Simulation summary

TaSi3C4(11-20) surface in P3m1, No. 156, 7.8 Å film / r²SCAN (remark: doubtful: it includes the strain energy of another functional's geometry) / surface energy: 2.4 J m-2
HfWCN in P3m1, (11-20) surface, 7.4 Å film / PET-OMAD-S (machine-learned potential) / surface energy: 2.9 J m-2
NaCl-type SnAs(001) surface, 11.4 Å film / PBEsol (remark: doubtful) / surface energy: 0.5 J m-2
Ge2STe(010) surface in Cm, No. 8, 6.0 Å film / r²SCAN (remark: doubtful: it includes the strain energy of another functional's geometry) / surface energy: 0.3 J m-2